Simulation summary

Q: What does r²SCAN with HSE06 band edges give for an Er-for-Zr substitution in polar orthorhombic zirconia (with the pure elements as reservoirs) (remark: the guest's 4f shell is frozen; not checked against measurements)?
A: The defect formation energy with E_F halfway between the VBM and CBM is 0.67 eV and the favoured charge state with the Fermi energy at the middle of the band gap is -1 e.

Q: What does rev-vdW-DF2 with HSE06 band edges give for a Fe-for-Ge substitution in rhombohedral germanium telluride (with the pure elements as reservoirs) (remark: not checked against measurements)?
A: The defect formation energy with E_F halfway between the VBM and CBM is 1.22 eV and the favoured charge state with the Fermi energy at the middle of the band gap is 0.00 e.

Task: estimate the HSE06 result for a Zr-for-Ti substitution in anatase titanium dioxide (with the pure elements as reservoirs) (remark: a hybrid suits this metal reservoir poorly; not checked against measurements).
Answer: defect formation energy with E_F halfway between the VBM and CBM -0.78 eV, favoured charge state with the Fermi energy at the middle of the band gap 0.00 e and formation energy at the VBM for charge state 0 -0.78 eV

Task: estimate the HSE06 result for a Mg-for-Y substitution in YAG (YAG) (with the pure elements as reservoirs) (remark: a hybrid suits this metal reservoir poorly; not checked against measurements).
Answer: defect formation energy with E_F halfway between the VBM and CBM 4.14 eV, favoured charge state with the Fermi energy at the middle of the band gap -1 e, formation energy at the VBM for charge state +3 5.33 eV, formation energy at the VBM for charge state +1 5.36 eV, formation energy at the VBM for charge state 0 6.30 eV and formation energy at the VBM for charge state -1 7.29 eV

Task: estimate the rev-vdW-DF2 with HSE06 band edges result for a C-for-W substitution in 2H-tungsten diselenide (with the pure elements as reservoirs) (remark: not checked against measurements).
Answer: defect formation energy with E_F halfway between the VBM and CBM 6.75 eV and favoured charge state with the Fermi energy at the middle of the band gap -1 e

Task: estimate the rev-vdW-DF2 with HSE06 band edges result for Ce on Li's site in ferroelectric LiNbO3 [R3c] (with the pure elements as reservoirs) (remark: not checked against measurements).
Answer: defect formation energy with E_F halfway between the VBM and CBM -4.34 eV and favoured charge state with the Fermi energy at the middle of the band gap 3 e

Q: What does HSE06 give for Mg on Al's site in ScAl7N8 [Cm] (an ordered alloy, on the 2a site with 4 N neighbours at a mean 1.91 Å, with the pure elements as reservoirs) (remark: not checked against measurements)?
A: The defect formation energy with E_F halfway between the VBM and CBM is 1.69 eV, the favoured charge state with the Fermi energy at the middle of the band gap is -1 e, the formation energy at the VBM for charge state 0 is 3.59 eV and the formation energy at the VBM for charge state -1 is 4.38 eV.

Q: What does r²SCAN with HSE06 band edges give for As on Zr's site in Pb2ZrTiO6 [R3m] (with the pure elements as reservoirs) (remark: not checked against measurements)?
A: The defect formation energy with E_F halfway between the VBM and CBM is 7.39 eV and the favoured charge state with the Fermi energy at the middle of the band gap is 1 e.

Q: What does rev-vdW-DF2 with HSE06 band edges give for a Cl-for-O substitution in zircon-type ZrSiO₄ (with the pure elements as reservoirs) (remark: not converged with the cell's size; not checked against measurements)?
A: The defect formation energy with E_F halfway between the VBM and CBM is 4.51 eV and the favoured charge state with the Fermi energy at the middle of the band gap is 1 e.

Q: What does rev-vdW-DF2 with HSE06 band edges give for a Cl-for-S substitution in zinc-blende cadmium sulfide [F4̄3m] (with the pure elements as reservoirs) (remark: not checked against measurements)?
A: The defect formation energy with E_F halfway between the VBM and CBM is -0.85 eV and the favoured charge state with the Fermi energy at the middle of the band gap is 1 e.

Task: estimate the rev-vdW-DF2 with HSE06 band edges result for a vanadium-for-Si substitution in alpha-quartz silica (with the pure elements as reservoirs) (remark: not checked against measurements).
Answer: defect formation energy with E_F halfway between the VBM and CBM 2.15 eV and favoured charge state with the Fermi energy at the middle of the band gap 0.00 e

Q: What does r²SCAN with HSE06 band edges give for interstitial Au in GeSi3 [P-4m2] (an ordered alloy, with the pure elements as reservoirs) (remark: a lower state may be missing; not checked against measurements)?
A: The defect formation energy with E_F halfway between the VBM and CBM is 2.66 eV and the favoured charge state with the Fermi energy at the middle of the band gap is 1 e.

Task: estimate the HSE06 result for a Bi-for-P substitution in InP (indium phosphide) (with the pure elements as reservoirs) (remark: not checked against measurements).
Answer: defect formation energy with E_F halfway between the VBM and CBM 1.24 eV, favoured charge state with the Fermi energy at the middle of the band gap 0.00 e, formation energy at the VBM for charge state +1 1.15 eV and formation energy at the VBM for charge state 0 1.24 eV

Task: estimate the rev-vdW-DF2 with HSE06 band edges result for interstitial Ta in ZnSe (zinc selenide) (with the pure elements as reservoirs) (remark: a lower state may be missing; not checked against measurements).
Answer: defect formation energy with E_F halfway between the VBM and CBM 3.85 eV and favoured charge state with the Fermi energy at the middle of the band gap 2 e

Q: What does r²SCAN with HSE06 band edges give for a B-for-O substitution in ordered Hf₀.₅Zr₀.₅O₂ [P1̄] (an ordered alloy, on the 2i site with 1 Hf + 2 Zr + 1 O neighbours at a mean 2.20 Å, with the pure elements as reservoirs) (remark: an unsure finite-size correction; not checked against measurements)?
A: The defect formation energy with E_F halfway between the VBM and CBM is 4.70 eV and the favoured charge state with the Fermi energy at the middle of the band gap is 5 e.

Q: What does HSE06 give for Hf on Zn's site in wurtzite ZnO [P63mc] (with the pure elements as reservoirs) (remark: a hybrid suits this metal reservoir poorly; not checked against measurements)?
A: The defect formation energy with E_F halfway between the VBM and CBM is -5.47 eV, the favoured charge state with the Fermi energy at the middle of the band gap is 2 e and the formation energy at the VBM for charge state +2 is -8.02 eV.